Crystal; Space group; Method; Result
tetragonal Fe2GeO4; I41/a, tetragonal; r2SCAN+U; "iron phonon band centre 210 1/cm; germanium phonon band centre 292 1/cm; oxygen phonon band centre 448 1/cm"
SrZrTeO6; P-31c; r2SCAN; "strontium phonon band centre 124 1/cm; zirconium phonon band centre 220 1/cm; tellurium phonon band centre 253 1/cm; oxygen phonon band centre 447 1/cm"
rhombohedral Bi4Te3Se3; R3m, rhombohedral; r2SCAN+rVV10; "bismuth phonon band centre 72 1/cm; tellurium phonon band centre 98 1/cm; selenium phonon band centre 114 1/cm"
trigonal BaZn3(BO3)2F2; P-3, trigonal; r2SCAN; "barium phonon band centre 87 1/cm; zinc phonon band centre 188 1/cm; boron phonon band centre 898 1/cm; oxygen phonon band centre 507 1/cm; fluorine phonon band centre 241 1/cm"
orthorhombic Fe3Pd5; Cmmm, orthorhombic; r2SCAN; "iron phonon band centre 164 1/cm; palladium phonon band centre 146 1/cm"
monoclinic Hf3NiPd3As4; Pm, monoclinic; r2SCAN; "mean vibrational frequency 148 1/cm; Debye temperature from the first moment of the phonon density of states 285 K; largest phonon band gap 8 1/cm; zero-point energy correction 27.6 meV/atom; constant-volume specific heat (Cv, 298 K) 0.215 J g⁻¹ K⁻¹"
orthorhombic TiSe; Pnma, orthorhombic; r2SCAN; "titanium phonon band centre 215 1/cm; selenium phonon band centre 172 1/cm"
orthorhombic CsAuF4; Immm, orthorhombic; r2SCAN; "cesium phonon band centre 62 1/cm; gold phonon band centre 139 1/cm; fluorine phonon band centre 291 1/cm"
cubic Ag3AuTe2; I4132, cubic; r2SCAN; "silver phonon band centre 66 1/cm; gold phonon band centre 66 1/cm; tellurium phonon band centre 97 1/cm"
tetragonal Fe4Al3Si; P4/mmm, tetragonal; r2SCAN; "iron phonon band centre 224 1/cm; aluminum phonon band centre 311 1/cm; silicon phonon band centre 339 1/cm"
HgIn4Te3; P2/c; r2SCAN+rVV10; "mercury phonon band centre 57 1/cm; indium phonon band centre 75 1/cm; tellurium phonon band centre 83 1/cm"
BaSi2O5; Pnma; r2SCAN; "barium phonon band centre 87 1/cm; silicon phonon band centre 592 1/cm; oxygen phonon band centre 501 1/cm"